Computed values

In4Ga3BP8 (space group P2), neutral phosphorus vacancy (site 3 of 4), calculated in a cell of 32 atoms by r²SCAN+D3(BJ)-ATM => calculated widest gap near the Fermi level 0.366 eV, calculated gap between filled and empty levels 0.000 eV
Al2SSe2 (space group I41md) by HSE06 => calculated widest gap near the Fermi level 3.619 eV, calculated gap between filled and empty levels 3.619 eV